Computed values

| formula | space group | case | functional | remark | result |
|---|---|---|---|---|---|
| Hg$_4$SbB$_3$O$_{10}$ | Cm | - | PBE | doubtful | direction-averaged hole mass m$_h$ (harmonic mean) 2.539 m_e |
| Y2HfTiO7 | C2/m | C2/m order with 0% unlike pairs | HSEsol | doubtful: it includes the strain energy of another functional's geometry | ΔE relative to the Cm configuration 11.27 meV/atom |
| B2 MnHg | - | +1% uniaxial strain along [001], other dimensions held | PBEsol | - | net magnetic moment μ 0.00 Bohr magnetons per atom |
| VTiHf$_2$N$_4$ | P2/m | -2.4% biaxial strain in the (001) plane, other dimensions held | MACE-MPA-0 (machine-learned potential) | - | strain energy 21.77 meV/atom; mean in-plane normal stress in the tension-positive convention -14.77 GPa |
| SnSiGe$_2$ | Cm | +2% uniaxial strain along [100], other dimensions held | LDA | - | avg. NN distance r$_{NN}$ 2.460 Å; minimum first-shell distance around Sn 2.577 Å; distance from tin to the furthest atom in its first coordination sphere 2.649 Å |
| Si | - | - | LDA | doubtful: it includes the strain energy of another functional's geometry | total energy with respect to the Cmcm structure -98.85 meV/atom |
| InBN$_2$ | Pmma | - | rev-vdW-DF2 | - | atomic volume 12.7 Å^3/atom |
| AgRu$_2$Nb | Fm$\bar{3}$m | - | PET-MAD-S 1.6 (machine-learned potential) | without LO-TO splitting | ω$_{max}$(Γ) 212 1/cm |
| KNbSe2 | P63/mmc | -3% biaxial strain in the (0001) plane | HSE06@PBE | - | calculated electronic band gap 1.16 eV |
| NiCo$_2$Fe | P4mm | - | PBE | - | DOS near E$_F$ (about ±0.2 eV) 0.853 states/eV per atom; average band velocity magnitude at E$_F$ 3.293 10⁵ m/s; spin polarisation near the Fermi level -60.77 %; largest local spin magnetic moment μ$_{spin}$ 2.627 Bohr magnetons; Drude ħω_p (rms average over x, y and z) 6.062 eV; free-carrier plasma energy in the ab plane 6.295 eV |
| Al$_2$Se$_2$Te | R3m | on the lattice of Ga2Se2Te | r2SCAN+D4 | - | DOS near E$_F$ (about ±0.2 eV) 0.183 states/eV per atom |
| HfZrTi2O8 | Pm | -0.75% uniaxial strain along [010] | PBEsol | - | a 6.095 Å; length of lattice vector b 3.822 Å; lattice parameter c 9.404 Å; density 3.741 g cm⁻³; avg. NN distance r$_{NN}$ 1.889 Å; minimum first-shell distance around Ti 1.773 Å |